With r2SCAN meta-GGA, we obtain for Se on Ru's site at the coherent twin boundary on (10-12) in Ru in P63/mmc a Bader charge of Se (on the tighter site in the fault plane) of -0.34 e, a distance from Se to its nearest atom (on the tighter site in the fault plane) of 2.508 Å, a Bader charge of Se (far from the fault) of -0.34 e, a distance from Se to its nearest atom (far from the fault) of 2.651 Å and a relaxation volume (far from the fault) of 2.6 Å³.